First-principles data

crystal	symmetry	method	result
LiRh2Zn3	Cmmm	DFT (r2SCAN)	mean atoms-in-molecules (AIM) basin volume for Li 3.2 Å^3; mean atoms-in-molecules (AIM) basin volume for Rh 18.1 Å^3; mean atoms-in-molecules (AIM) basin volume for Zn 13.6 Å^3
NpPu4O10	I4/m	r2SCAN+U	mean atoms-in-molecules (AIM) basin volume for Np 15.5 Å^3; mean atoms-in-molecules (AIM) basin volume for Pu 15.3 Å^3; mean atoms-in-molecules (AIM) basin volume for O 12.2 Å^3
RbTlCdI4	P21/m	r2SCAN+rVV10	mean atoms-in-molecules (AIM) basin volume for Rb 30.0 Å^3; mean atoms-in-molecules (AIM) basin volume for Tl 33.9 Å^3; mean atoms-in-molecules (AIM) basin volume for Cd 22.4 Å^3; mean atoms-in-molecules (AIM) basin volume for I 52.4 Å^3
C8H4BrN2OTl	P21/c	r2SCAN+rVV10	mean atoms-in-molecules (AIM) basin volume for Tl 30.3 Å^3; mean atoms-in-molecules (AIM) basin volume for C 10.1 Å^3; mean atoms-in-molecules (AIM) basin volume for O 13.2 Å^3; mean atoms-in-molecules (AIM) basin volume for N 17.6 Å^3; mean atoms-in-molecules (AIM) basin volume for H 6.1 Å^3; mean atoms-in-molecules (AIM) basin volume for Br 34.1 Å^3
Mn3Cr3Nb2O16	P1	r2SCAN+U	mean atoms-in-molecules (AIM) basin volume for Mn 6.8 Å^3; mean atoms-in-molecules (AIM) basin volume for Cr 7.5 Å^3; mean atoms-in-molecules (AIM) basin volume for Nb 9.2 Å^3; mean atoms-in-molecules (AIM) basin volume for O 12.9 Å^3
Ta4SiB	P4/mcc	DFT (r2SCAN)	mean atoms-in-molecules (AIM) basin volume for Ta 15.3 Å^3; mean atoms-in-molecules (AIM) basin volume for Si 16.1 Å^3; mean atoms-in-molecules (AIM) basin volume for B 11.3 Å^3
La2TiVN5	Cmc21	DFT (r2SCAN)	mean atoms-in-molecules (AIM) basin volume for La 18.0 Å^3; mean atoms-in-molecules (AIM) basin volume for Ti 8.0 Å^3; mean atoms-in-molecules (AIM) basin volume for V 7.7 Å^3; mean atoms-in-molecules (AIM) basin volume for N 14.2 Å^3
Ti5Cu	P-62m	DFT (r2SCAN)	mean atoms-in-molecules (AIM) basin volume for Ti 15.6 Å^3; mean atoms-in-molecules (AIM) basin volume for Cu 19.6 Å^3
Ba5OSe4	I4	r2SCAN+rVV10	mean atoms-in-molecules (AIM) basin volume for Ba 28.4 Å^3; mean atoms-in-molecules (AIM) basin volume for O 23.0 Å^3; mean atoms-in-molecules (AIM) basin volume for Se 41.9 Å^3
CdPt3O6	Cmmm	DFT (r2SCAN)	mean atoms-in-molecules (AIM) basin volume for Cd 13.6 Å^3; mean atoms-in-molecules (AIM) basin volume for Pt 14.4 Å^3; mean atoms-in-molecules (AIM) basin volume for O 10.1 Å^3
Ca3Si3O8(OH)2	P-1	DFT (r2SCAN)	mean atoms-in-molecules (AIM) basin volume for Ca 12.0 Å^3; mean atoms-in-molecules (AIM) basin volume for H 1.3 Å^3; mean atoms-in-molecules (AIM) basin volume for Si 2.8 Å^3; mean atoms-in-molecules (AIM) basin volume for O 16.2 Å^3
Ca2AgGe	Fm-3m	DFT (r2SCAN)	mean atoms-in-molecules (AIM) basin volume for Ca 14.4 Å^3; mean atoms-in-molecules (AIM) basin volume for Ag 30.5 Å^3; mean atoms-in-molecules (AIM) basin volume for Ge 36.6 Å^3
NaBa4Bi3O12	Im-3m	DFT (r2SCAN)	mean atoms-in-molecules (AIM) basin volume for Na 7.3 Å^3; mean atoms-in-molecules (AIM) basin volume for Ba 23.8 Å^3; mean atoms-in-molecules (AIM) basin volume for Bi 12.0 Å^3; mean atoms-in-molecules (AIM) basin volume for O 14.6 Å^3
TaMnFeSi	F-43m	DFT (r2SCAN)	mean atoms-in-molecules (AIM) basin volume for Ta 12.5 Å^3; mean atoms-in-molecules (AIM) basin volume for Mn 11.3 Å^3; mean atoms-in-molecules (AIM) basin volume for Fe 11.8 Å^3; mean atoms-in-molecules (AIM) basin volume for Si 13.0 Å^3
CsRbGeSe2S	C2/m	r2SCAN+rVV10	mean atoms-in-molecules (AIM) basin volume for Cs 39.2 Å^3; mean atoms-in-molecules (AIM) basin volume for Rb 29.2 Å^3; mean atoms-in-molecules (AIM) basin volume for Ge 15.3 Å^3; mean atoms-in-molecules (AIM) basin volume for Se 40.2 Å^3; mean atoms-in-molecules (AIM) basin volume for S 37.7 Å^3
Pb2Sb2O7	Ima2	DFT (r2SCAN)	mean atoms-in-molecules (AIM) basin volume for Pb 20.9 Å^3; mean atoms-in-molecules (AIM) basin volume for Sb 9.1 Å^3; mean atoms-in-molecules (AIM) basin volume for O 13.6 Å^3
HfCrSi	P-62m	DFT (r2SCAN)	mean atoms-in-molecules (AIM) basin volume for Hf 14.0 Å^3; mean atoms-in-molecules (AIM) basin volume for Cr 13.2 Å^3; mean atoms-in-molecules (AIM) basin volume for Si 19.5 Å^3
ScAuZn2	F-43m	DFT (r2SCAN)	mean atoms-in-molecules (AIM) basin volume for Sc 10.7 Å^3; mean atoms-in-molecules (AIM) basin volume for Au 24.4 Å^3; mean atoms-in-molecules (AIM) basin volume for Zn 15.5 Å^3
VPt9Al2	P4/mmm	DFT (r2SCAN)	mean atoms-in-molecules (AIM) basin volume for V 9.0 Å^3; mean atoms-in-molecules (AIM) basin volume for Pt 17.5 Å^3; mean atoms-in-molecules (AIM) basin volume for Al 5.3 Å^3
Mn2RhAu6	C2/m	DFT (r2SCAN)	mean atoms-in-molecules (AIM) basin volume for Mn 11.0 Å^3; mean atoms-in-molecules (AIM) basin volume for Rh 16.2 Å^3; mean atoms-in-molecules (AIM) basin volume for Au 18.5 Å^3
Ba3LaSe4	Cmmm	r2SCAN+rVV10	mean atoms-in-molecules (AIM) basin volume for Ba 28.2 Å^3; mean atoms-in-molecules (AIM) basin volume for La 24.3 Å^3; mean atoms-in-molecules (AIM) basin volume for Se 39.8 Å^3
C16H14MnN3O4	P-1	r2SCAN+rVV10	mean atoms-in-molecules (AIM) basin volume for N 12.8 Å^3; mean atoms-in-molecules (AIM) basin volume for H 6.3 Å^3; mean atoms-in-molecules (AIM) basin volume for Mn 7.9 Å^3; mean atoms-in-molecules (AIM) basin volume for C 9.7 Å^3; mean atoms-in-molecules (AIM) basin volume for O 18.2 Å^3
TaWS4	Amm2	r2SCAN+rVV10	mean atoms-in-molecules (AIM) basin volume for Ta 12.1 Å^3; mean atoms-in-molecules (AIM) basin volume for W 13.3 Å^3; mean atoms-in-molecules (AIM) basin volume for S 22.1 Å^3
Sr2Pd3O8	R-3m	DFT (r2SCAN)	mean atoms-in-molecules (AIM) basin volume for Sr 17.7 Å^3; mean atoms-in-molecules (AIM) basin volume for Pd 11.8 Å^3; mean atoms-in-molecules (AIM) basin volume for O 13.9 Å^3